Computed values

- copper (space group Fm3̄m), cleavage along a (111) plane doped with Sn at Cu sites, Sn areal density 6.03 nm⁻², i.e. 1 per 3 in-plane primitive cells, uncharged cell, interlayer spacing 2.06 Å at the cut: r²SCAN+rVV10 on r²SCAN geometries (remark: the same calculation in r2SCAN missed its lab check) change in the relaxed work of separation per Sn atom (its segregation energy from the crystal to the new surface, negative if it embrittles) -1.51 eV, relative change in the relaxed work of separation (from the pure crystal's) -39.1 %